Computed values

crystal	space group	system	theory	remark	result
ordered Cd$_{0.5}$Zn$_{0.5}$S	Pmn2$_{1}$, no. 31	keeping the HgZnS$_{2}$ lattice	DD-RSH-CAM	-	theoretical lowest direct bandgap 3.075 eV
L1₂-ordered AgPt$_{3}$	-	-	PET-OMat-S (machine-learned potential)	without LO-TO splitting	maximum zone-center phonon frequency (no LO-TO splitting) 186 cm⁻¹